Simulation summary

CH₂C(O)O* → CHC(O)O* + H* on Ru(101̄1); RPBE//rev-vdW-DF2; E_a from the adsorbed reactant: 0.54 eV
on Mo(321), the step Mo(cyclo-CCHCHCHCH)(CO)₂(NO)(a) → Mo(CO)₂(NO)(a) + cyclo-CCHCHCHCH(a); r2SCAN+rVV10//rev-vdW-DF2 (remark: the same calculation in rev-vdW-DF2 missed its lab check; the path may rise further; the barrier may be far too high, as the path may not begin at the reactant's lowest pose; only an estimate, as no saddle converged); E_a from the adsorbed reactant: 2.08 eV